First-principles data

MgCu₂GeTe₄ [Pmm2, #25] by r2SCAN -> volume per atom 29 A^3/atom